Relaxed structures from a DFT study of interstitial C at the 90° Shockley partial in C (Fd-3m)

They can include metastable forms and reference structures, such as a clean host or a free molecule. Learned potentials proposed many of the starting structures, and made any amorphous part.

The defect in the dipole's cell (C577, charge +2), relaxed in r2SCAN:
577
Lattice="12.3639 -12.4029 0.0097 13.8274 12.4029 -0.0127 0 0 10.0687" pbc="T T T"
C 12.926 -10.567 0.019
C 14.338 -10.037 0.019
C 9.924 -8.507 0.011
C 14.278 -8.495 0.013
C 11.371 -7.984 0.012
C 15.7 -7.966 0.008
C 6.928 -6.453 0.009
C 11.343 -6.434 0.009
C 15.683 -6.443 0.005
C 12.799 -5.925 0.009
C 12.815 -4.38 0.008
C 14.278 -3.88 0.006
C 5.402 -3.848 0.004
C 9.898 -3.838 0.006
C 22.807 -2.388 0.003
C 9.959 -2.285 0.009
C 14.344 -2.336 0.005
C 15.815 -1.853 0
C 20.018 -1.932 -0.001
C 2.359 -1.815 0.018
C 11.475 -1.788 0.009
C 24.077 -0.275 0.001
C 2.197 -0.247 0.036
C 11.629 -0.243 0.02
C 0.708 0.267 0.022
C 4.981 0.316 0.048
C 13.118 0.259 0.009
C 17.76 1.708 0.006
C 13.259 1.805 0.009
C 22.394 1.804 -0.001
C 4.835 1.891 0.007
C 8.999 1.931 0.017
C 19.334 2.222 0.014
C 14.754 2.308 0.007
C 23.827 2.347 -0.001
C 10.432 2.38 0.006
C 19.297 3.814 0.01
C 10.487 3.905 0.002
C 14.825 3.855 0.006
C 11.935 4.399 0.002
C 16.313 4.356 0.006
C 20.778 4.368 0.002
C 11.955 5.932 0.001
C 16.325 5.917 0.004
C 9.078 6.437 -0.003
C 13.401 6.443 0.001
C 17.794 6.439 0.004
C 9.07 7.948 -0.003
C 13.381 7.986 -0.001
C 17.77 8.008 -0.001
C 10.491 8.48 -0.003
C 14.82 8.506 0
C 14.755 10.053 0.001
C 11.845 10.558 -0.005
C 8.776 0.449 0.174
C 7.274 0.459 0.843
C 6.948 1.945 1.138
C 7.663 -3.811 1.234
C 7.673 -2.231 1.204
C 20.46 0.189 1.184
C 8.328 2.476 1.247
C 5.482 4.455 1.228
C 10.759 -10.575 1.275
C 12.182 -10.046 1.276
C 12.113 -8.5 1.272
C 16.425 -8.473 1.261
C 9.172 -7.995 1.271
C 13.546 -7.982 1.271
C 9.142 -6.433 1.266
C 13.522 -6.443 1.268
C 17.838 -6.444 1.25
C 19.282 -5.959 1.256
C 6.185 -5.936 1.269
C 10.61 -5.915 1.269
C 14.964 -5.935 1.265
C 19.281 -4.46 1.261
C 10.62 -4.359 1.268
C 14.978 -4.407 1.265
C 6.171 -4.345 1.26
C 20.713 -3.96 1.262
C 12.101 -3.858 1.268
C 16.42 -3.922 1.262
C 20.698 -2.453 1.258
C 16.462 -2.402 1.261
C 3.129 -2.322 1.277
C 12.168 -2.313 1.27
C 17.885 -1.97 1.273
C 22.083 -1.879 1.265
C 4.589 -1.762 1.284
C 13.656 -1.812 1.265
C 9.262 -1.738 1.25
C 13.797 -0.269 1.26
C 21.962 -0.321 1.253
C 4.437 -0.2 1.345
C 9.516 -0.188 1.312
C 15.302 0.231 1.25
C 2.893 0.292 1.307
C 10.973 0.284 1.284
C 24.745 0.258 1.263
C 20.156 1.735 1.259
C 11.104 1.834 1.269
C 15.46 1.774 1.256
C 2.714 1.854 1.271
C 12.569 2.33 1.266
C 17.004 2.257 1.257
C 21.614 2.314 1.264
C 4.102 2.401 1.26
C 17.049 3.822 1.26
C 12.64 3.873 1.262
C 21.54 3.866 1.261
C 8.348 3.962 1.254
C 18.546 4.325 1.266
C 9.785 4.43 1.258
C 14.108 4.378 1.261
C 9.798 5.944 1.258
C 14.128 5.925 1.259
C 18.542 5.919 1.262
C 11.234 6.448 1.257
C 15.589 6.438 1.259
C 11.218 7.978 1.256
C 15.567 7.993 1.259
C 12.644 8.5 1.256
C 17.021 8.526 1.259
C 12.584 10.042 1.255
C 14 10.571 1.257
C 13.857 12.141 1.261
C 18.112 -0.489 1.377
C 19.531 -0.483 2.056
C 7.371 -0.157 2.317
C 6.207 2.469 2.434
C 12.93 -10.566 2.536
C 14.34 -10.035 2.537
C 9.924 -8.509 2.532
C 14.279 -8.495 2.53
C 11.371 -7.985 2.531
C 15.701 -7.972 2.525
C 6.924 -6.458 2.528
C 11.343 -6.435 2.528
C 15.683 -6.449 2.523
C 8.398 -5.917 2.522
C 12.799 -5.925 2.527
C 17.118 -5.949 2.516
C 12.815 -4.382 2.527
C 17.124 -4.442 2.521
C 8.397 -4.335 2.513
C 18.563 -3.984 2.527
C 14.276 -3.88 2.525
C 5.434 -3.818 2.523
C 9.891 -3.832 2.527
C 18.56 -2.507 2.522
C 22.81 -2.383 2.521
C 9.942 -2.275 2.532
C 14.34 -2.339 2.526
C 5.39 -2.22 2.516
C 19.938 -1.981 2.47
C 15.798 -1.85 2.523
C 2.352 -1.817 2.53
C 11.468 -1.785 2.533
C 7.02 -1.697 2.451
C 15.921 -0.301 2.521
C 24.073 -0.276 2.519
C 2.192 -0.246 2.542
C 11.62 -0.242 2.547
C 17.366 0.155 2.522
C 22.575 0.241 2.517
C 0.715 0.267 2.529
C 13.116 0.261 2.532
C 17.672 1.703 2.519
C 13.259 1.805 2.523
C 22.384 1.802 2.524
C 4.81 1.941 2.526
C 8.968 1.88 2.515
C 19.321 2.171 2.534
C 14.754 2.308 2.517
C 23.826 2.345 2.524
C 10.418 2.357 2.523
C 19.291 3.794 2.529
C 10.479 3.896 2.517
C 14.825 3.855 2.517
C 6.203 3.965 2.47
C 11.931 4.393 2.518
C 16.314 4.356 2.516
C 20.775 4.357 2.522
C 7.633 4.455 2.504
C 11.952 5.929 2.515
C 16.327 5.92 2.515
C 7.637 5.956 2.512
C 9.076 6.45 2.516
C 13.399 6.44 2.516
C 17.801 6.444 2.517
C 9.068 7.965 2.518
C 13.38 7.984 2.514
C 17.78 8.024 2.514
C 10.49 8.485 2.513
C 14.818 8.504 2.515
C 14.751 10.051 2.515
C 11.847 10.559 2.511
C 8.823 0.319 2.553
C 5.03 0.444 2.699
C 19.405 -0.154 3.399
C 6.521 0.453 3.377
C 6.851 1.933 3.67
C 5.485 4.452 3.75
C 10.758 -10.579 3.795
C 12.183 -10.048 3.795
C 12.112 -8.501 3.791
C 16.424 -8.467 3.788
C 9.169 -8.001 3.791
C 13.547 -7.982 3.789
C 9.139 -6.437 3.784
C 13.523 -6.442 3.786
C 17.842 -6.443 3.771
C 19.285 -5.952 3.781
C 6.181 -5.939 3.785
C 10.608 -5.918 3.786
C 14.967 -5.932 3.783
C 10.619 -4.362 3.784
C 14.982 -4.4 3.784
C 19.285 -4.449 3.787
C 6.17 -4.349 3.779
C 12.101 -3.86 3.785
C 16.43 -3.912 3.782
C 20.707 -3.93 3.783
C 7.658 -3.812 3.77
C 16.477 -2.383 3.786
C 20.694 -2.395 3.794
C 3.119 -2.331 3.782
C 12.168 -2.315 3.787
C 7.665 -2.228 3.752
C 17.92 -1.944 3.787
C 22.082 -1.876 3.77
C 4.557 -1.763 3.78
C 13.653 -1.811 3.785
C 9.223 -1.738 3.81
C 18.029 -0.397 3.77
C 13.788 -0.264 3.788
C 21.951 -0.313 3.768
C 4.288 -0.193 3.842
C 15.264 0.237 3.782
C 2.843 0.286 3.81
C 10.923 0.291 3.819
C 24.757 0.255 3.776
C 11.094 1.834 3.787
C 15.439 1.782 3.778
C 2.71 1.858 3.789
C 12.567 2.329 3.781
C 16.97 2.277 3.774
C 21.612 2.302 3.798
C 4.103 2.417 3.787
C 8.293 2.395 3.757
C 17.034 3.832 3.774
C 8.331 3.925 3.762
C 12.638 3.873 3.777
C 21.531 3.859 3.785
C 18.534 4.332 3.78
C 9.776 4.413 3.772
C 14.107 4.377 3.776
C 9.791 5.936 3.772
C 14.127 5.924 3.774
C 18.537 5.92 3.774
C 11.233 6.44 3.771
C 15.588 6.436 3.774
C 11.219 7.969 3.769
C 15.565 7.99 3.773
C 12.646 8.495 3.771
C 17.017 8.521 3.772
C 12.588 10.038 3.77
C 14.005 10.569 3.773
C 13.87 12.14 3.773
C 9.37 -0.192 3.858
C 20.126 1.758 3.869
C 20.521 0.185 4.15
C 6.429 -0.178 4.831
C 14.28 -8.493 5.048
C 11.367 -7.988 5.049
C 15.702 -7.963 5.043
C 6.921 -6.459 5.046
C 11.34 -6.437 5.046
C 15.687 -6.438 5.041
C 8.395 -5.923 5.039
C 12.798 -5.925 5.045
C 17.127 -5.934 5.033
C 12.814 -4.38 5.044
C 17.141 -4.416 5.039
C 8.4 -4.346 5.029
C 14.277 -3.876 5.042
C 18.589 -3.933 5.047
C 5.401 -3.848 5.038
C 9.895 -3.84 5.041
C 22.819 -2.415 5.03
C 5.342 -2.292 5.029
C 9.957 -2.286 5.044
C 14.341 -2.334 5.043
C 11.472 -1.788 5.044
C 15.806 -1.839 5.041
C 6.796 -1.723 4.963
C 15.943 -0.29 5.033
C 24.092 -0.285 5.028
C 17.442 0.195 5.028
C 22.645 0.193 5.011
C 13.107 0.261 5.044
C 17.667 1.742 5.026
C 13.253 1.807 5.041
C 4.835 1.891 5.042
C 14.745 2.313 5.039
C 23.82 2.336 5.047
C 6.209 2.449 4.966
C 10.433 2.38 5.039
C 19.265 3.819 5.047
C 10.488 3.906 5.034
C 14.82 3.858 5.037
C 6.199 3.954 4.998
C 7.633 4.443 5.018
C 11.935 4.398 5.035
C 16.306 4.36 5.036
C 20.759 4.355 5.041
C 7.638 5.946 5.023
C 11.955 5.931 5.032
C 16.322 5.918 5.034
C 9.076 6.445 5.028
C 13.401 6.441 5.033
C 17.791 6.438 5.034
C 9.068 7.96 5.033
C 13.382 7.983 5.032
C 17.769 8.007 5.031
C 10.496 8.47 5.022
C 14.821 8.504 5.033
C 14.756 10.051 5.035
C 11.852 10.546 5.025
C 12.93 -10.567 5.056
C 14.34 -10.037 5.055
C 9.917 -8.517 5.051
C 18.625 -2.402 5.063
C 20.07 -1.922 5.129
C 2.36 -1.816 5.052
C 2.199 -0.248 5.073
C 11.625 -0.242 5.054
C 0.713 0.266 5.059
C 4.981 0.316 5.082
C 22.38 1.769 5.052
C 9 1.931 5.051
C 19.244 2.239 5.069
C 8.777 0.449 5.208
C 20.434 -0.442 5.516
C 7.275 0.458 5.877
C 7.673 -2.231 6.239
C 21.904 -0.447 6.164
C 6.948 1.944 6.172
C 10.756 -10.583 6.31
C 12.181 -10.049 6.311
C 12.111 -8.503 6.307
C 16.426 -8.473 6.295
C 9.153 -8.021 6.306
C 13.546 -7.982 6.305
C 9.13 -6.445 6.301
C 13.524 -6.441 6.302
C 17.84 -6.445 6.284
C 19.283 -5.963 6.29
C 6.18 -5.935 6.303
C 10.603 -5.923 6.303
C 14.968 -5.929 6.299
C 19.287 -4.466 6.298
C 10.616 -4.363 6.302
C 14.985 -4.396 6.298
C 6.17 -4.345 6.294
C 20.718 -3.975 6.323
C 12.099 -3.86 6.303
C 16.434 -3.901 6.295
C 7.662 -3.811 6.269
C 20.72 -2.487 6.349
C 16.488 -2.365 6.295
C 3.129 -2.323 6.311
C 12.165 -2.313 6.305
C 17.934 -1.889 6.298
C 22.117 -1.948 6.296
C 4.589 -1.762 6.319
C 13.651 -1.809 6.302
C 9.262 -1.738 6.285
C 13.784 -0.263 6.302
C 18.057 -0.327 6.274
C 9.516 -0.188 6.348
C 15.267 0.24 6.295
C 24.74 0.249 6.295
C 2.893 0.291 6.343
C 10.973 0.285 6.321
C 11.104 1.835 6.304
C 15.44 1.785 6.298
C 2.715 1.854 6.306
C 21.543 2.226 6.305
C 12.569 2.331 6.303
C 16.968 2.283 6.3
C 4.103 2.401 6.294
C 8.329 2.476 6.281
C 17.031 3.837 6.299
C 21.497 3.825 6.296
C 12.639 3.874 6.297
C 8.348 3.96 6.287
C 18.528 4.345 6.305
C 9.786 4.429 6.29
C 14.107 4.379 6.297
C 5.482 4.454 6.262
C 9.799 5.942 6.29
C 14.127 5.925 6.294
C 18.534 5.926 6.296
C 11.236 6.444 6.291
C 15.588 6.438 6.294
C 11.221 7.97 6.289
C 15.566 7.992 6.293
C 12.647 8.494 6.29
C 17.021 8.525 6.293
C 12.588 10.035 6.287
C 14.001 10.567 6.292
C 13.856 12.137 6.298
C 4.437 -0.2 6.38
C 19.892 1.705 6.359
C 19.513 0.162 6.476
C 7.371 -0.157 7.351
C 17.119 -5.947 7.547
C 17.128 -4.438 7.55
C 8.396 -4.335 7.546
C 18.567 -3.976 7.546
C 18.581 -2.495 7.549
C 7.02 -1.697 7.486
C 15.935 -0.289 7.549
C 24.043 -0.293 7.536
C 17.39 0.184 7.525
C 22.499 0.206 7.5
C 22.349 1.769 7.538
C 23.808 2.327 7.546
C 6.207 2.468 7.468
C 6.203 3.963 7.503
C 7.633 4.451 7.538
C 7.638 5.949 7.545
C 11.85 10.549 7.546
C 12.929 -10.567 7.569
C 14.34 -10.036 7.57
C 9.912 -8.521 7.561
C 14.279 -8.496 7.563
C 11.365 -7.992 7.562
C 15.701 -7.972 7.558
C 6.921 -6.458 7.56
C 11.34 -6.439 7.561
C 15.684 -6.448 7.555
C 8.394 -5.918 7.555
C 12.798 -5.926 7.56
C 12.815 -4.382 7.559
C 14.278 -3.877 7.557
C 5.433 -3.818 7.558
C 9.89 -3.833 7.561
C 22.824 -2.406 7.558
C 9.941 -2.275 7.566
C 14.343 -2.335 7.556
C 5.39 -2.22 7.55
C 19.967 -1.963 7.615
C 2.351 -1.818 7.566
C 11.467 -1.784 7.569
C 15.804 -1.84 7.552
C 2.19 -0.248 7.577
C 11.621 -0.241 7.587
C 0.71 0.265 7.563
C 8.823 0.32 7.588
C 13.118 0.262 7.575
C 17.659 1.737 7.576
C 13.26 1.806 7.565
C 4.81 1.94 7.56
C 8.968 1.88 7.55
C 14.754 2.31 7.563
C 19.249 2.25 7.598
C 10.418 2.357 7.558
C 19.266 3.823 7.577
C 10.48 3.895 7.552
C 14.824 3.857 7.559
C 11.932 4.392 7.554
C 16.31 4.36 7.56
C 20.76 4.357 7.556
C 11.953 5.928 7.552
C 16.325 5.922 7.556
C 9.081 6.435 7.553
C 13.4 6.44 7.553
C 17.798 6.448 7.555
C 9.076 7.938 7.558
C 13.38 7.982 7.551
C 17.779 8.025 7.55
C 10.497 8.469 7.554
C 14.818 8.503 7.551
C 14.751 10.05 7.55
C 5.03 0.443 7.733
C 19.635 -0.475 7.844
C 6.521 0.453 8.411
C 18.147 -0.473 8.633
C 6.851 1.932 8.704
C 10.75 -10.581 8.819
C 12.178 -10.05 8.824
C 12.11 -8.503 8.822
C 16.423 -8.469 8.821
C 9.168 -7.999 8.819
C 13.545 -7.984 8.821
C 9.141 -6.435 8.815
C 13.522 -6.443 8.819
C 17.84 -6.447 8.802
C 19.282 -5.959 8.811
C 6.182 -5.935 8.819
C 10.608 -5.917 8.818
C 14.965 -5.934 8.815
C 19.282 -4.46 8.812
C 10.62 -4.362 8.817
C 14.98 -4.404 8.814
C 6.171 -4.348 8.814
C 20.716 -3.966 8.823
C 12.102 -3.859 8.818
C 16.425 -3.916 8.808
C 7.658 -3.811 8.804
C 20.697 -2.465 8.819
C 16.472 -2.392 8.805
C 3.119 -2.331 8.818
C 12.171 -2.314 8.82
C 7.666 -2.227 8.787
C 17.905 -1.952 8.781
C 22.083 -1.889 8.809
C 4.557 -1.763 8.815
C 13.659 -1.811 8.818
C 9.224 -1.738 8.845
C 13.805 -0.267 8.829
C 21.954 -0.333 8.805
C 15.307 0.235 8.824
C 20.434 0.201 8.839
C 2.842 0.285 8.844
C 24.728 0.254 8.803
C 20.134 1.748 8.833
C 11.095 1.835 8.824
C 15.458 1.779 8.828
C 2.709 1.857 8.822
C 12.568 2.329 8.819
C 16.988 2.268 8.83
C 21.599 2.308 8.81
C 4.102 2.416 8.821
C 8.293 2.395 8.792
C 17.041 3.831 8.824
C 8.331 3.923 8.797
C 12.639 3.873 8.815
C 21.535 3.862 8.809
C 18.536 4.346 8.825
C 5.484 4.449 8.783
C 9.777 4.409 8.808
C 14.107 4.377 8.815
C 9.794 5.928 8.809
C 14.127 5.924 8.812
C 18.537 5.926 8.816
C 11.233 6.439 8.811
C 15.588 6.437 8.813
C 11.22 7.969 8.81
C 15.564 7.99 8.81
C 12.646 8.496 8.809
C 17.016 8.521 8.809
C 12.587 10.04 8.807
C 14.003 10.57 8.81
C 13.858 12.138 8.806
C 4.288 -0.193 8.877
C 9.37 -0.192 8.893
C 10.924 0.291 8.855
C 6.429 -0.178 9.866
C 6.796 -1.723 9.998
C 20.146 -0.462 10.037
C 6.209 2.449 10.001
C 6.198 3.954 10.032
C 8.401 -5.917 10.072
C 17.123 -5.941 10.064
C 17.128 -4.429 10.068
C 8.403 -4.343 10.062
C 18.577 -3.95 10.068
C 18.576 -2.445 10.065
C 5.342 -2.292 10.063
C 16.013 -0.317 10.066
C 17.657 0.158 10.055
C 22.61 0.233 10.06
C 7.632 4.443 10.053
C 7.636 5.945 10.057
